First-principles data

* TaNb2Al9 in Immm, neutral H interstitial, 36-atom cell: r2SCAN displacement d_max of the most displaced host atom 0.067 Å
* Zr2SiGe3 in Cm: r2SCAN density of states N(E) averaged over approximately E_F ± 0.4 eV 0.242 states/eV per atom